Simulation summary

## Lu2HfSnS6 [C2/m, no. 12], elements: Lu and Sn
r2SCAN+rVV10 results
lowest Lu–Sn antisite pair formation energy: 0.54 eV